{"compound": "HfMo2Ga2", "space_group": "P4/mbm", "method": "PET-MAD-S 1.6 (machine-learned potential)", "ΔEf [eV/atom]": -0.28}
{"compound": "Ru3Pd3Al2Ga4", "space_group": "C2/m", "method": "DFT (r2SCAN)", "ΔEf [eV/atom]": -0.65}
{"compound": "CaCu2Si", "space_group": "R-3m", "method": "DFT (r2SCAN)", "ΔEf [eV/atom]": -0.33}
{"compound": "Cr3Au5", "space_group": "Cmmm", "method": "hybrid DFT (HSE06)", "remark": "not the ground state", "ΔEf [eV/atom]": -0.08}
{"compound": "InGa2BAs4", "space_group": "Cm", "method": "DFT (r2SCAN)", "ΔEf [eV/atom]": -0.19}
{"compound": "GaAlBAs3", "space_group": "Imm2", "method": "OFR2", "remark": "doubtful: it includes the strain energy of another functional's geometry", "ΔEf [eV/atom]": -0.18}
{"compound": "Sn6TeS8", "space_group": "Cm", "method": "DFT (LDA)", "remark": "doubtful: it includes the strain energy of another functional's geometry", "ΔEf [eV/atom]": -0.52}
{"compound": "HfPtSe3Te", "space_group": "Cm", "method": "HSE06+D3(BJ)", "remark": "doubtful: it includes the strain energy of another functional's geometry", "ΔEf [eV/atom]": -0.84}
{"compound": "TlCoBiCl6", "space_group": "P312", "method": "hybrid DFT (HSE06)", "ΔEf [eV/atom]": -1.15}
{"compound": "RuPd3Si2Ge2", "space_group": "Pm", "method": "DFT-PBEsol", "ΔEf [eV/atom]": -0.54}
{"compound": "TiTaWRu", "space_group": "P4mm", "method": "hybrid DFT (HSE06)", "remark": "doubtful: it includes the strain energy of another functional's geometry", "ΔEf [eV/atom]": -0.44}
{"compound": "H3CdSI3", "space_group": "P1", "system": "sheet, 1 layer", "method": "rVV10", "ΔEf [eV/atom]": -0.40}